DFT (r2SCAN) gives nitrogen substituting for oxygen in amorphous indium gallium zinc oxide (In:Ga:Zn = 3:1:2) (3-fold O site, pre-defect bonds to In of 2.07/2.13/2.15 Å) (remark: a learned potential made the glass; not checked against measurements, and a related check on crystals missed; a single hole may be bound too weakly; one site in one model; includes a lasting rearrangement of the glass) a transition level below conduction band (+1/0) of 0.34 eV and a transition level above valence band (+1/0) of 0.88 eV.
hybrid DFT (HSE06) predicts that platinum at a substitutional site paired with sodium at an interstitial site in diamond cubic Si (space group Fd-3m) (M_tot = 1 μ_B at q = +2, M_tot = 0 μ_B at q = +1) (remark: the spin is unsure; the pair isn't bound at some charges; one charge would lose its carrier to a band; such values missed their lab check) has a relaxation energy (charge +2, from the geometry of charge +1) of 0.13 eV, a Huang Rhys factor (charge +2, from the geometry of charge +1) of 9.9, an effective phonon energy (charge +2, along the +2/+1 configuration coordinate) of 14 meV, a relaxation energy (charge +1, from the geometry of charge +2) of 0.15 eV, a Huang Rhys factor (charge +1, from the geometry of charge +2) of 8.0 and an effective phonon energy (charge +1, along the +2/+1 configuration coordinate) of 19 meV.
DFT (PBEsol) predicts that Ta_6 cluster on the clean MgO(100) surface (lowest-energy isomer identified, without surface reaction) (remark: the same calculation in r2SCAN+rVV10 missed its lab check; the program warned about an electronic state) has an energy to detach one atom as an isolated adatom of 4.75 eV.
HSE06 on r2SCAN geometries predicts that a Zn atom (neighbours O at 1.93, 1.94, 2.07 and 2.08 Å; H at 1.79 Å; nearest metal Zn at 2.99 Å; 1.79 Å from the defect) at interstitial H (charge 0; as H on metal; nearest metals Zn at 1.8 Å, Zn at 2.0 Å, In at 2.2 Å, Zn at 3.1 Å and Zn at 3.1 Å) in amorphous oxide of In and Zn in the atomic ratio 1:2 (remark: a learned potential made the glass; the structure isn't a minimum in HSE06; this form is never the stable one in HSE06) has a net s spin on the atom (in its PAW sphere) of -0.014 electrons, a net p spin on the atom (in its PAW sphere) of 0.000 electrons and a net d spin on the atom (in its PAW sphere) of 0.066 electrons.
HISS gives beryllium at a substitutional site in C (space group Fd-3m) (M_tot = 2 μ_B at q = 0, M_tot = 1 μ_B at q = -1) (remark: the spin is unsure; such values missed their lab check) a relaxation energy (charge 0, from the geometry of charge -1) of 0.32 eV, a Huang Rhys factor (charge 0, from the geometry of charge -1) of 3.5, an effective phonon energy (charge 0, along the 0/-1 configuration coordinate) of 92 meV, a relaxation energy (charge -1, from the geometry of charge 0) of 0.40 eV, a Huang Rhys factor (charge -1, from the geometry of charge 0) of 3.4 and an effective phonon energy (charge -1, along the 0/-1 configuration coordinate) of 119 meV.
DFT (LDA) predicts that an antiparallel bilayer of HfSe2 on GaSe in AbbA CbA stacking (sites lettered from the bottom, anions in capitals, strained to a common lattice) (remark: not checked against measurements) has an energy relative to AbbA BaC stacking of -24.05 meV per unit cell, an interlayer spacing between the facing atomic planes of 2.929 Å, an electrostatic potential step (vacuum above minus below) of -79.9 mV, an interlayer shear mode of rigid layers of 16.7 cm-1 and an interlayer breathing mode of rigid layers of 28.4 cm-1.
r2SCAN+rVV10 predicts that one Zr atom on free-standing graphene with a six-atom hole (one ring) whose 6 rim atoms are replaced by O (where it lands) (remark: this method missed its lab check) has a distance from the sheet's mid-plane of 0.00 Å.
ωB97M-V//ωB97X-D3(BJ) predicts that the unimolecular decomposition WFCl2⁻ → F⁻ + WCl2 in vacuum (remark: not checked against measurements; a ground state's spin is unsure) has a dissociation energy at 0 K of 3.90 eV.
B2GP-PLYP-D3(BJ)//ωB97X-D3(BJ) predicts that the gas-phase dissociative electron attachment e⁻ + HfCl4(py) → HfCl3(py)⁻ (rearranged) + Cl (py: pyridine) (remark: not checked against measurements) has a thermochemical threshold energy at 0 K of 2.68 eV.
hybrid DFT (HSE06) gives substitutional nitrogen on the oxygen site in InGaZnO4 (space group P2/m) (Ga and Zn ordered in rows, charge +1, spin 1, on the O site with 2 Ga and 2 Zn at a mean 1.99 Å, about Cs symmetry, nucleus: N with 1 Ga at 1.95 Å and 2 Zn at 2.04 to 2.05 Å, part of the defect and with the most spin) (remark: this charge is never the stable one) a net p spin on the atom (in its PAW sphere) of 1.011 electrons.
CCSD(T)//ωB97X-D3(BJ) gives the gas-phase dissociative electron attachment e⁻ + MoCl2Br3 → MoClBr3⁻ + Cl (remark: not checked against measurements; some of this molecule's thresholds have a large triples correction) a thermochemical threshold energy at 0 K of -1.05 eV.
TASK on r2SCAN geometries gives SnO2 (space group P42/mnm) with 3.12% of the Sn atoms replaced by Nb (8.6×10²⁰ cm⁻³) (neutral dopants in a periodic supercell, undoped r2SCAN lattice parameters, without SOC) (remark: not checked against measurements; dopant states pin the Fermi level, so the carrier count is an estimate) a mean energy of the minority-spin Nb d level in the conduction band (above the valence band edge) of 5.32 eV, a bottom of the minority-spin Nb d level in the conduction band (above the valence band edge) of 4.96 eV, a top of the minority-spin Nb d level in the conduction band (above the valence band edge) of 5.66 eV, a filling of the minority-spin Nb d level in the conduction band of 0.0 % and a share on Nb of the minority-spin Nb d level in the conduction band of 62 %.